Simulation summary

We ran DFT-r2SCAN on La5MgAl4 (#123) and found that its lightness in the CIE L*a*b* color space is 81, its CIE 1976 a* coordinate is 1, its b* value is -7 and its CIELAB chroma is 7.
We ran DFT-r2SCAN on Ti3TaSn2C2 (#156) and found that its minimum titanium–carbon bond distance d_min is 2.14 Å, its minimum tantalum–carbon bond distance d_min is 2.20 Å and its minimum titanium–tin bond distance d_min is 2.94 Å.
We ran DFT-r2SCAN on ordered Hf1.5Zr0.5Zn (#123) and found that its reflectance at 450 nm is 52 %, its reflectance at 550 nm is 53 %, its reflectance at 633 nm is 54 % and its reflectance at 650 nm is 54 %.
When BaLa5Te8 (I-4) is calculated with r2SCAN+rVV10, the bare plasma frequency ω_pl is 1.41 eV, the rms Fermi velocity ⟨v_F²⟩^(1/2) is 1.94 ×10⁵ m/s, the ρλ is 49.6 ×10⁻¹⁶ Ω m², the ω_p,min is 1.33 eV, the largest principal value of ω_p is 1.54 eV and the product of bulk resistivity and mean free path (ρ_0λ) along the optimal axis is 44.0 ×10⁻¹⁶ Ω m².
We ran DFT-r2SCAN on Y3Pt2Al3 (#62) and found that its average atomic basin volume of yttrium from Bader analysis is 16.7 Å3, its average atomic basin volume of platinum from Bader analysis is 36.2 Å3 and its average atomic basin volume of aluminum from Bader analysis is 16.0 Å3.
When MgPd4Pt3 (#12) is calculated with DFT-r2SCAN, the interband ε_2 at 0.5 eV is 131, the interband ε_2 at 0.75 eV is 78, the interband ε_2 at 1 eV is 58, the interband ε_2 at 1.25 eV is 44, the interband ε_2 at 1.5 eV is 34 and the interband ε_2 at 2 eV is 20.
We ran DFT-r2SCAN on BaAg3In2 (#63) and found that its width of the hyperbolic region is 0.00 eV and its average interband ε₂ between 800 and 2500 nm is 42.
We ran DFT-HSE06 on BiScGeO5 (#15) and found that its calculated E_g (direct) is 3.83 eV, its calculated fundamental gap including spin–orbit effects is 3.39 eV and its calculated minimum direct band gap with spin-orbit coupling is 3.46 eV.
We ran r2SCAN shifted to the HSE06 gap on CsAsIF3 (#12) and found that its refractive index n at 3° from [100] (λ = 589 nm) is 1.73, its refractive index n along [010] at λ = 589 nm is 1.88 and its principal refractive index at 589 nm (axis nearly normal to the ab plane) is 1.89.
We ran DFT-r2SCAN on Li3Pa3HfSe8 (#166) and found that its magnitude of m_s(Pa) with SOC is 1.18 μ_B and its magnitude of m_s(Hf) with SOC is 0.19 μ_B.
We ran r2SCAN+rVV10 on Y4GaTeSe2 (#10) and found that its zz component of the Ga electric-field-gradient tensor in its principal axis system is 3.71 ×10²¹ V/m², its quadrupole asymmetry parameter for gallium is 0.17, its magnitude of C_Q(Ga) is 15.3 MHz, its Ga NQR frequency ν_NQR (highest line) is 7.70 MHz, its zz component of the Te electric-field-gradient tensor in its principal axis system is 4.56 ×10²¹ V/m² and its quadrupole asymmetry parameter for tellurium is 0.59.
We ran DFT-HSE06 on BaMoCl6 (R-3) and found that its magnitude of the largest Mo magnetic moment within atomic spheres is 1.40 μ_B.